RPBE on rescaled r2SCAN geometries gives a freestanding (100) thin film (t = 1.07 nm) of Cu (copper) [Fm-3m] (6 layers of atoms, upper face decorated with ordered hydrogen adatoms at an areal density of 7.8 nm⁻²) (remark: not checked against measurements) a hydrogen adsorption energy ΔE_ads per adatom (referenced to ½ H2, negative if favorable, without zero-point correction) of 0.07 eV. PBEsol ΔSCF on r2SCAN+rVV10 geometries gives a Mo atom (bonded to 6 F, and to Ti of the surface) of intact adsorbed MoF6 on TiN(111) with a complete O monolayer at the would-be N positions and 1/3 ML of H bound to O (at a coverage of 1.08/nm²) (remark: not checked against measurements; an idealized termination; may be in another magnetic state; a bond of the surface opens; less sure for a transition metal in a compound) a ΔEB(Mo 3d5/2) relative to Mo bound to 6 F in MoF6(g), with the adsorbate-free work function φ added to the Fermi-referenced EB of -9.76 eV. RPBE predicts that the Σ65 (810)[001] symmetric tilt grain boundary in fcc Ir (remark: the same calculation in r2SCAN missed its lab check) has an EGB of 1.717 J m⁻². PBEsol on HSE06 geometries predicts that a B–N defect pair (B_Si–N_Si) in diamond cubic silicon (charge -1, spin 1/2, about C3v symmetry, nucleus: Si with 4 Si at 2.35 to 2.36 Å, 3.42 Å from the atom with the most spin, mean of 3 alike) (remark: sensitive to the k-mesh) has a site spin magnetisation (Voronoi-cell integration) of 0.025 electrons. r2SCAN+rVV10 gives La substituting for Hf paired with an O vacancy at the 180° domain wall on (010) in polar orthorhombic (Pca2₁) Hf0.5Zr0.5O2 (with the tetragonal pattern reversed and the polar layers in register, which is locally Pbca, cations ordered in planes that alternate along c, charge +1, defect at (0, 0, 0) and (0.25, -0.25, 0.25) of the non-polar parent's cell, 3-fold O site, one defect per 53 Å² of wall) a shortest bond length of La at its most favourable position at the domain wall of 2.21 angstrom, a net atomic charge of La from Bader analysis, most stable site at the DW of 2.11 e, a smallest La bond length, lower-energy domain of 2.21 angstrom and a Bader charge of La in its preferred domain of 2.11 e. PBE0-D3(BJ)//ωB97X-D3(BJ) predicts that the gas-phase ion-pair formation e⁻ + AsH(vinyl) → AsH⁻ + C2H3⁺ + e⁻ (remark: not checked against measurements) has a thermochemical threshold Eth(0 K) of 10.70 eV. HISS + transition-state theory with a kT/h prefactor gives a N3≡Si• dangling bond near the Si3N4/Al0.25Ga0.75N polar-face interfaces (1.0 Å into the amorphous Si3N4 from interface 2, the N face, (000-1), of Al0.25Ga0.75N against Si3N4, total charge 0, reaction: Si• + H2 → Si-H + H) (remark: one path at one site in one model; not checked against measurements) a log10 of the ZPE-corrected forward rate constant in s⁻¹ at 125 °C of 7.5 and a log10 of the ZPE-corrected forward rate constant in s⁻¹ at 400 °C of 9.9. HSE06 on r2SCAN geometries predicts that In2O3 (cubic, Ia-3) with a substitutional Cl content of 9.5×10²⁰/cm³ (2.08% of O lattice sites) (non-SOC calculation, ordered array of neutral impurities, host at its undoped r2SCAN lattice constants) (remark: this method missed its lab check) has a calculated band gap change of the undoped host at the same electron concentration in a jellium background of -0.108 eV, an optical band gap widening (undoped host, same electron concentration, jellium background) of 1.134 eV, an electron optical mass in the jellium-doped pure host at equal carrier density of 0.368 mₑ and an unscreened free-carrier plasma energy of the undoped crystal with as many electrons and a uniform neutralising background of 1.89 eV. LDA gives a parallel MoS2 bilayer whose stacking order changes from AbA BcB to AbA CaC as one layer slides over the other (under +4% biaxial strain, stacking listed bottom to top, anions in uppercase) (remark: not checked against measurements) a second-order 2D elastic constant C11 of a single sheet of 109.7 N/m and a second-order 2D elastic constant C12 of a single sheet of 26.8 N/m. ωB97M-V//r2SCAN+rVV10 gives W(CO)6 adsorbed on hydroxylated α-quartz SiO2(0001) with 9.7 geminal OH groups per nm² (molecularly adsorbed at 0.70 per nm²) (remark: the same calculation in r2SCAN+rVV10 missed its lab check) an adsorption energy (negative if bound) of -0.61 eV. harmonic transition-state theory on optB88-vdW//rev-vdW-DF2 predicts that the reaction Al(CH3)3Cl* → Al(CH3)3* + Cl* on Al-terminated Al3Ti(110) (remark: the same calculation in rev-vdW-DF2 missed its lab check on barriers; only an estimate, as no saddle converged) has a log10 kf(200 °C) in s⁻¹ of 11.4, a log10 kf(300 °C) in s⁻¹ of 11.9, a log10 kf(400 °C) in s⁻¹ of 12.2 and a log10 of the reverse rate constant in s⁻¹ at 300 °C, per site at unit coverages of 11.4. r²SCAN predicts that a Ga atom (bonded to 4 O; 3.88 Å from the defect) at interstitial H (charge +1; as a hydroxyl; nearest metals Ga at 2.5 Å, Zn at 2.7 Å, In at 2.8 Å, Ga at 3.4 Å and Ga at 3.4 Å) in amorphous In-Ga-Zn-O (In:Ga:Zn = 1:3:2) (remark: not checked against measurements; a learned potential made the glass; without the cell's charged background, about 0.2 eV higher per unit of positive charge; with the core hole its sign may differ) has an initial-state contribution to the Ga 1s binding energy shift from the average over Ga atoms in the defect-free film of -0.03 eV and a Ga 1s binding energy shift without final-state effects, relative to the same atom in the absence of the defect of -0.04 eV. ωB97M-V/SMD//B3LYP-D4 predicts that the aqueous reaction between H3PO4 and Ge(OH)3-Cl that breaks the Ge–Cl bond (1 M etchant, 3 more waters treated explicitly, associative channel) (remark: this method missed its lab check) has a free energy of the pre-reaction complex with respect to the isolated reactants at 25 °C of 16.7 kJ/mol, a ΔG of TS1 for Ge-O bond formation at 25 °C with respect to the separate reactants of 24.5 kJ/mol, a free-energy difference at 25 °C (first intermediate, an adduct, minus separated reactants) of 11.5 kJ/mol, a Gibbs free energy change from the isolated reactants to the second transition state (hydrogen transfer) at 25 °C of 26.9 kJ/mol, a G(INT2, adduct) − G(separated reactants) at 25 °C of 15.6 kJ/mol and a ΔG‡ for Ge-Cl cleavage with H transfer via TS3 measured from the separated reactants at 25 °C of 25.0 kJ/mol. PBE0-D3(BJ)//ωB97X-D3(BJ) predicts that the gas-phase dissociative ionization e⁻ + TaF5(SMe2) → TaF5⁺ + Me2S + 2 e⁻ (remark: not checked against measurements) has a thermochemical threshold Eth(0 K) of 14.23 eV. ωB97X-D3(BJ) gives gaseous TiCl4(OH2)⁺ (doublet, cation of: aquatetrachlorotitanium) a max. bond angle Cl-Ti-O of 149 degrees. HSE predicts that a substitutional Ag impurity at the W site (Ag_W) in 2H-tungsten diselenide (remark: a lower state may be missing) has an E_ZPL (electron capture, initial charge 0) of 0.89 eV, an E_rel (e⁻ capture at q = 0) of 0.10 eV, a mean phonon energy Eph for capture of an electron by the 0 charge state of 22 meV, a lower bound on the Huang–Rhys factor S for electron capture in charge state 0 of 4.5, a classical activation energy for non-radiative electron capture by a centre of charge 0 of 1.55 eV and an emission peak energy for radiative electron capture in charge state 0 of 0.79 eV. LAK ΔSCF on r2SCAN geometries gives a Ga atom (neighbours O at 1.87, 1.89, 2.05 and 2.12 Å; H at 1.56 Å; nearest metal Zn at 2.89 Å; 1.56 Å from the defect) at an O vacancy holding one H (charge -1; as H on metal; the missing O was bonded to 1 In and 3 Ga; nearest metals Ga at 2.0 Å, Ga at 2.2 Å, Ga at 2.5 Å, In at 2.5 Å and In at 2.9 Å) in amorphous InGaZnO4 (remark: not checked against measurements; a learned potential made the glass; metals trap two of the electrons, and in HSE06 such forms are almost never as stable as charge +1; without the cell's charged background, about 0.2 eV higher per unit of positive charge) a Ga 2p core-level binding energy shift relative to the Ga average in the defect-free film of -0.35 eV. r2SCAN+rVV10 predicts that a single tungsten adatom on a bare InP(110) surface (remark: this method missed its lab check on metal adatoms; the adatom is metastable, as it's lower once it enters or rearranges the surface; it lies within the top layers, so is no ordinary adatom) has an adsorption energy referenced to the isolated gas-phase atom (negative if bound) of -4.274 eV. r2SCAN+rVV10 predicts that polar orthorhombic (Pca21) ZrO2 with Gd on 3.12% of the cation sites and Nb on 3.12% of the cation sites (zero external stress, one special quasi-random Zr30GdNbO64 cell, domain-wall-free switching with interchange of the spacer and polar layers) has a mean displacement of the anion sublattice relative to the cation sublattice of 0.575 angstrom and an effective charge per anion over the polarisation reversal path of -1.97 e. GGA-PBEsol gives O randomly substituted for N in HfN (hafnium mononitride) [Fm-3m] (concentration 12% on the nitrogen sublattice, 5.8 per 100 sites overall) a Fermi-level DOS per atom of 0.30 states/(eV atom). CCSD(T)//ωB97X-D3(BJ) predicts that the gas-phase dissociation WF3(NH2) → WF2(NH2) + F (remark: not checked against measurements; a ground state's spin is unsure) has a bond dissociation energy (BDE) at 0 K of 5.23 eV. r2SCAN-D4//ωB97X-D3(BJ) gives the gas-phase dissociative ionization e⁻ + GeMeI → GeMe + I⁺ + 2 e⁻ (remark: not checked against measurements) a thermochemical threshold Eth(0 K) of 13.33 eV. r2SCAN+rVV10//rev-vdW-DF2 predicts that Ta(CH3)Br4(a) → TaBr4(a) + CH3(a) at the Al-terminated Al3Ta(110) surface (remark: this method puts whole depositions too far uphill) has an energy of reaction with all species adsorbed separately of -0.73 eV. ωB97M-V//ωB97X-D3(BJ) predicts that the gas-phase ion-pair formation e⁻ + GaBr3(py) → GaBr2(py)⁺ + Br⁻ + e⁻ (py: pyridine) (remark: not checked against measurements) has a thermochemical threshold Eth(0 K) of 6.49 eV.